Computed values

formula & space group & system & method & remark & electronic density of states near the Fermi level (within about 0.2 eV) [states/eV per atom] & near-E$_F$ spin polarization [%] & maximum local spin moment [μ_B] \\
\hline
monoclinic Ru$_3$Co$_2$Ni$_2$ & Cm & (010) facet, thickness t = 3.9 Å & HSE06 & doubtful: the run may have ended in a false, metastable or unconverged electronic or spin state & 0.284 & 11.76 & 2.388 \\